{"compound": "Mn(CN)₂", "space_group": "P4̄3m", "method": "r²SCAN+rVV10", "formation energy [eV/atom]": 0.15, "expt.": "Mn(CN)2 (Pn-3m): formation enthalpy 0.126 eV/atom (single crystal, 298 K)"}
{"compound": "Gd3Au4Cd", "space_group": "Im-3m", "method": "r2SCAN meta-GGA", "density [g/cm³]": 12.54, "cohesive energy [eV/atom]": 4.03, "states at Fermi level [per eV per atom]": 0.63}
{"compound": "BaBeGe₂Te₆", "space_group": "P1", "method": "r2SCAN meta-GGA", "formation energy [eV/atom]": -0.54}
{"compound": "Ca₂Ru₃Rh₃B₄", "space_group": "P6/mmm", "method": "DFT (PBEsol)", "volume [Å³/atom]": 12.8}